Computed values

| formula | space group | case | method | remark | result |
|---|---|---|---|---|---|
| InLu2Si2 | No. 71 | at the lattice parameters of Lu2AlSi2 | r2SCAN+SOC | - | density of states within about 0.2 eV of the Fermi level 0.336 states/eV per atom |
| CNVZr | No. 160 | uniaxial strain ε = -0.5% along [0001] | DFT (LDA) | - | density of states within about 0.2 eV of the Fermi level 0.462 states/eV per atom; mean Fermi velocity 3.922 10⁵ m/s |
| HfZn5Zr4 | No. 123 | - | HSEsol+SOC | - | density of states within about 0.2 eV of the Fermi level 0.186 states/eV per atom |
| AuPdSb2 | No. 164 | under 2 GPa | DFT (LDA) | - | density of states within about 0.2 eV of the Fermi level 0.406 states/eV per atom; mean Fermi velocity 7.706 10⁵ m/s |
| RhPd3 | Pmmn | - | DFT-r2SCAN | - | density of states within about 0.2 eV of the Fermi level 0.938 states/eV per atom; spin polarisation near the Fermi level -73.12 %; largest spin moment on one atom 1.473 μB |
| mercuric telluride | No. 194 | under 1 GPa | DFT-HSE06 | doubtful: it relaxed to a cell whose proportions differ from the given one's by over 8% | density of states within about 0.2 eV of the Fermi level 0.250 states/eV per atom; mean Fermi velocity 1.854 10⁵ m/s |
| HNiS2 | Pmn21 | - | BEEF-vdW | - | density of states within about 0.2 eV of the Fermi level 0.248 states/eV per atom |
| NiPdSn2 | No. 99 | - | revTPSS | - | density of states within about 0.2 eV of the Fermi level 0.381 states/eV per atom; mean Fermi velocity 6.165 10⁵ m/s |
| MnFe3Pt | I4mm | - | vdW-DF-C09 | - | density of states within about 0.2 eV of the Fermi level 1.168 states/eV per atom; spin polarisation near the Fermi level -3.00 %; largest spin moment on one atom 2.965 μB |
| PdPt7 | No. 225 | - | DFT-PBEsol | - | density of states within about 0.2 eV of the Fermi level 1.822 states/eV per atom |
| MgScSi6 | No. 123 | - | DFT-HSE06 | - | density of states within about 0.2 eV of the Fermi level 0.292 states/eV per atom |
| PuGe | Pnma | +1% biaxial strain in the (100) plane | DFT-PBEsol | - | density of states within about 0.2 eV of the Fermi level 3.008 states/eV per atom; spin polarisation near the Fermi level 87.63 %; largest spin moment on one atom 5.025 μB; energy relative to the unstrained cell 1.412 meV/atom; mean in-plane stress, positive in tension 0.824 GPa |
| Ti4ZrFe5 | P4/mmm | at 6 GPa | DFT-HSE06 | - | density of states within about 0.2 eV of the Fermi level 0.145 states/eV per atom |
| Ge2Mn2U | No. 139 | ε_biax = +3.6% in the (001) plane | PBEsol+SOC | - | density of states within about 0.2 eV of the Fermi level 1.937 states/eV per atom; largest spin moment on one atom 1.702 μB |
| FeGaSnZr6 | No. 174 | ε_biax = -1% in the (0001) plane | DFT-r2SCAN | - | density of states within about 0.2 eV of the Fermi level 1.082 states/eV per atom; energy relative to the unstrained cell 2.554 meV/atom; mean in-plane stress, positive in tension -1.814 GPa |
| HfOZr2 | No. 5 | - | optB88-vdW | - | density of states within about 0.2 eV of the Fermi level 0.681 states/eV per atom |
| AuSiY | No. 194 | at the lattice parameters of YCuSi | DFT (LDA) | - | density of states within about 0.2 eV of the Fermi level 0.383 states/eV per atom |
| Co4Ti3 | No. 139 | - | BEEF-vdW | - | density of states within about 0.2 eV of the Fermi level 1.058 states/eV per atom; spin polarisation near the Fermi level -41.67 %; largest spin moment on one atom 1.382 μB |
| Hf3AuN | Pm-3m | +2% biaxial strain in the (110) plane | OFR2 | - | density of states within about 0.2 eV of the Fermi level 0.555 states/eV per atom; energy relative to the unstrained cell 11.70 meV/atom; mean in-plane stress, positive in tension 5.785 GPa |
| PtPdHgIn | Pmmm | - | r2SCAN+rVV10 | - | density of states within about 0.2 eV of the Fermi level 0.417 states/eV per atom; mean Fermi velocity 7.176 10⁵ m/s |
| Fe9Pt | P-6m2 | on the lattice of Ru9Pt | optB88-vdW | - | density of states within about 0.2 eV of the Fermi level 1.508 states/eV per atom; spin polarisation near the Fermi level -76.63 %; largest spin moment on one atom 2.726 μB |
| PdV5 | No. 123 | - | DFT-PBEsol | - | density of states within about 0.2 eV of the Fermi level 1.117 states/eV per atom |
| Pb2Se3 | R-3c | -1% biaxial strain in the (0001) plane | vdW-DF | - | density of states within about 0.2 eV of the Fermi level 0.887 states/eV per atom |
| Se4SnTe2W2 | No. 156 | - | rVV10 | - | density of states within about 0.2 eV of the Fermi level 0.319 states/eV per atom |